## SiH3CH3 adsorbed on Si-terminated TaSi2(10-12) precovered with 9.2 Cl per nm², 1.53 nm² cell
RPBE//rev-vdW-DF2 results
remark: the same calculation in rev-vdW-DF2 missed its lab check on clean surfaces; the surface itself rearranges; the layer has a lower arrangement that the search missed; may include a further rebuilding of the surface; the layer is metastable
adsorption energy, with more negative values meaning stronger binding: 0.13 eV

## SiMe2(NMe2)2 adsorbed on bare MgO(100), coverage 0.71 per nm², intact
HSE06-D3//r2SCAN+rVV10 results
remark: not checked against measurements
E$_{ad}$ (negative values indicate attraction to the surface): -1.26 eV

## InMe3 adsorbed on Ge(111), with one Cl on each top Ge atom, coverage 0.80 per nm², intact
r2SCAN+rVV10 results
remark: not checked against measurements
E$_{ad}$ (negative values indicate attraction to the surface): -0.45 eV

## Mo(PhMe)2 adsorbed on Mo(110) precovered with 9.1 H per nm², supercell area of 1.75 nm²
optB88-vdW//rev-vdW-DF2 results
remark: the same calculation in rev-vdW-DF2 missed its lab check on clean surfaces
adsorption energy, with more negative values meaning stronger binding: -1.63 eV
adsorption energy difference from the bare surface (positive if weaker): 0.31 eV